First-principles data

(1 1 0) chalcopyrite copper indium sulfide surface, 7.8 Å thin film | HSE06 | electron affinity: 4.07 eV [experiment: CuInS2 (chalcopyrite, I-42d): electron affinity = 4.04 eV]
stishovite (silicon dioxide), (1 1 0) surface plane, 14.7 Å thin film | HSE06@PBE | electron affinity: 3.29 eV [experiment: SiO2 (amorphous): electron affinity = 0.9 eV (298 K)]
Sn2SSe (R-3m), (11-20) surface, 8.3 Å film | PBEsol | electron affinity: 3.83 eV
(10$\bar{1}$0) 2H-aluminum nitride surface, 5.4 Å thin film | PBEsol | electron affinity: 3.21 eV [experiment: AlN (P63mc): electron affinity = 1.9 eV]
zinc-blende GaSb (F-43m), (110) surface, 4.3 Å film | LDA | electron affinity: 4.10 eV [experiment: electron affinity = 4.06 eV (single crystal, (110) face, photoelectric threshold minus gap)]
(1 1 0) zinc blende hafnium monocarbide surface, 3.5 Å thin film | PBE | electron affinity: 3.11 eV
(1 1 0) RbNaF$_2$ surface (No. 123), 7.9 Å thin film | HSE06@PBE | electron affinity: 0.84 eV
Sc2AlN3 (P-3m1), (10-10) surface, 13.4 Å film | HSEsol | electron affinity: 2.74 eV
(1 1 1) pyrite-type magnesium ditelluride surface (No. 205), 12.3 Å thin film | LAK | electron affinity: 4.80 eV
SiGe (P-6m2), (0001) surface, 19.4 Å film, hydrogen-capped | PBE | electron affinity: 3.72 eV
Ga2BiSbTe6, sheet | PBE0@PBE (remark: doubtful) | electron affinity: 4.01 eV
(11$\bar{2}$0) WZ indium(III) phosphide surface, 4.2 Å thin film | PBE | electron affinity: 3.55 eV [experiment: InP (F-43m): electron affinity = 4.5 eV]
(11$\bar{2}$0) CdSnTe$_3$ surface (No. 160), 4.4 Å thin film | LDA | electron affinity: 4.23 eV
baddeleyite-type TiO2 (P21/c), (001) surface, 4.9 Å film | HSE06 | electron affinity: 4.15 eV [experiment: TiO2 (phase not stated): electron affinity = 4.1 eV]
MoAsF (No. 160), free-standing 2D crystal, 3-layer slab | PBE (remark: doubtful) | electron affinity: 5.39 eV
ZnCdO$_2$, slab model of the (110) surface, ~9 Å slab cut parallel to {100} of the cubic parent structure, with Ca occupying the outermost Cd sites | PBE | electron affinity: 3.63 eV